DFT results

Formula, Space group, System, Method, Intraband plasma frequency [eV]
RbHfS2, P63/mmc, -, "r2SCAN+rVV10, from the optical spectrum", 3.89
Y2C2I, C2/m, -, "r2SCAN+rVV10, from the optical spectrum", 3.38
Y3Th12P16, Im-3m, -, "r2SCAN, from the optical spectrum", 3.73
SrMg4, I4/mmm, -, "r2SCAN, from the optical spectrum", 6.42
Li12Zn3Al3Sn2, R3m, "wavelength: 800, thickness: 10", "PBEsol, from the optical spectrum", 5.06
InWO3, Pm-3m, "wavelength: 633, thickness: 200", "PBEsol, from the optical spectrum", 5.16
LiPtSb, F-43m, -, "r2SCAN, from the optical spectrum", 7.18
TaWB3, Cmcm, "wavelength: 450, thickness: 10", "PBEsol, from the optical spectrum", 5.64
AgHg2Pt3Se6, P-3m1, -, "r2SCAN, from the optical spectrum", 3.30
Y5C3, R-3m, -, "r2SCAN+rVV10, from the optical spectrum", 1.72
Mg3Pd, P63/mmc, -, "r2SCAN, from the optical spectrum", 6.81
Mg2InGa, Pmmm, -, "r2SCAN, from the optical spectrum", 8.63